Calculated properties

1. GaNbZr in P63/mmc, spin-orbit: if heavy: linear response in r2SCAN λ 0.34